Q: What does r²SCAN+rVV10 give for CdP₂ (110) [Pna2₁] on a HfZrO₄ (10-2) [P2₁] [ferroelectric hafnia (210)] substrate?
A: The work of separation W_sep is 1.06 J/m2, the shortest film–substrate distance is 2.21 Å and the dipole potential step across the interface is 0.56 eV.

Task: estimate the r²SCAN+rVV10 result for Cm B4C(010) on Pnma ThS2(100).
Answer: work of separation W_sep 1.86 J/m2, shortest film–substrate distance 1.87 Å and dipole potential step across the interface -0.85 eV

Q: What does r²SCAN+rVV10 give for W (110)/VB (111)?
A: The work of separation W_sep is 5.57 J/m2, the min(W_sep, 2γ_metal) is 5.57 J/m2, the Young's contact angle is 65 degrees and the equilibrium interface separation d_eq is 1.72 Å.

Q: What does HSE06 + SOC give for the Hg₀.₃₇₅Zn₀.₆₂₅S₀.₃₁₂₅Se₀.₆₈₇₅/InP interface on InP(110)?
A: The VBM of Hg₀.₃₇₅Zn₀.₆₂₅S₀.₃₁₂₅Se₀.₆₈₇₅ relative to InP is -0.183 eV, the theoretical band gap E_g of Hg₀.₃₇₅Zn₀.₆₂₅S₀.₃₁₂₅Se₀.₆₈₇₅ is 1.156 eV and the theoretical band gap E_g of InP is 1.384 eV.

Q: What does DFT-r2SCAN give for Y₃Ge₅ on ZnSe (001)?
A: The interfacial energy γ is -0.96 J/m2.

Task: estimate the DFT-r2SCAN result for type-B NiSi₂(111)/Si(111) interface with N substituted for Si (areal density 1.95 × 10¹⁴ cm⁻²) (remark: another sort of site lies lower; an idealized interface; this method failed its lab check).
Answer: n-type SBH 0.66 eV and Schottky barrier height for holes 0.12 eV

Q: What does DFT-r2SCAN give for Sc incorporated on Al or Ga sites at the Al₀.₂₅Ga₀.₇₅N/GaN(0001) heterojunction interface (areal density 2.85 × 10¹⁴ cm⁻²)?
A: The E_rel (Al site, Al₀.₂₅Ga₀.₇₅N interior, main interface site = 0) is 0.09 eV.

Q: What does r²SCAN+rVV10 give for Cu₂ZnGeS₄ (110) [I-42m] on a Lu₂SiO₅ (20-1) [C2/c] substrate?
A: The work of separation W_sep is 0.78 J/m2, the shortest film–substrate distance is 1.86 Å and the dipole potential step across the interface is 1.06 eV.